Formula; Space group; Case; experimental value; Functional; Remark; Result
Y3CF5; #189; 2 GPa; -; GGA-PBEsol; doubtful; orientationally averaged effective hole mass (harmonic average) 0.567 m₀
Li3Sb (trilithium antimonide); #225; -1.2% (111) biaxial strain; -; GGA-PBE; -; "orientationally averaged effective hole mass (harmonic average) 0.283 m₀; E_strained − E_unstrained 1.819 meV/atom; average of the two in-plane principal stresses (tension taken as positive) -1.236 GPa"
brookite (titania); -; +1.6% biaxial (010) strain at constant perpendicular cell length; unstrained TiO2 (anatase, I41/amd): hole mass 0.8 m_e (298 K); GGA-PBEsol; -; "orientationally averaged effective hole mass (harmonic average) 1.551 m₀; E_strained − E_unstrained 7.021 meV/atom; average of the two in-plane principal stresses (tension taken as positive) 6.817 GPa"
W3MoSe4Te4; #6; uniaxial strain ε = +2.4% along [100]; -; DFT-LDA; -; orientationally averaged effective hole mass (harmonic average) 1.124 m₀